With r²SCAN on HSE06 geometries, we obtain for a silicon monovacancy paired with a substitutional oxygen impurity at the carbon site in 3C-SiC (3C polytype, charge 0, spin 1, about C3v symmetry, nucleus: C with 4 Si at 1.88 to 1.91 Å, 2.98 Å from the atom with the most spin, mean of 3 alike) (remark: in a test radical the isotropic part was over 25% off the all-electron value) a ¹³C isotropic hyperfine parameter a_iso of 6.38 MHz and a dipolar ¹³C hyperfine coupling constant T (A∥ = a_iso + 2T) of 1.49 MHz.